{"formula": "BCl3 on the bare cobalt (0001) surface", "case": "intact molecule, surface coverage 1.19 nm^-2", "xc": "r2SCAN+rVV10", "remark": "at best metastable, as a reacted form is lower in r2SCAN+rVV10", "shortest bond from adsorbate Cl to surface Co [Å]": 2.39, "shortest bond from adsorbate B to surface Co [Å]": 2.20, "maximum adsorption-induced B–Cl bond length change [Å]": 0.158}
{"formula": "SiH3Cl on Co/Si-terminated CoSi2(110)", "xc": "rev-vdW-DF2", "remark": "some starts fell apart, so it may be short-lived", "shortest Cl–Co bond length between adsorbate and surface [Å]": 2.54, "intramolecular Si–H bond length of the adsorbed species [Å]": 1.49, "intramolecular Si–Cl bond length of the adsorbed species [Å]": 2.10}
{"formula": "SiCl3 adsorbed on the mixed cobalt/silicon-terminated (100) face of CoSi already covered with 7.7 oxygen atoms per square nanometer", "case": "simulation cell of 1.17 nm² in the surface plane", "xc": "rev-vdW-DF2", "remark": "the surface itself rearranges; the layer rearranges into a lower form than its reference; the layer has a lower arrangement that the search missed", "shortest Cl–Co bond length between adsorbate and surface [Å]": 2.37, "shortest Si–Co bond length between adsorbate and surface [Å]": 2.19, "r_max(Cl–Si), adsorbate-internal bonds [Å]": 2.22}